crystal, symmetry, system, theory, result
Ba2ZrTiO6, Cm, "neutral Li interstitial, 30-atom cell", GGA-PBEsol, largest atomic shift in the host crystal 0.418 Å
Na2MnCl4(010), Pbam, 5.9 Å film, revPBE, electron affinity (EA) 3.0 eV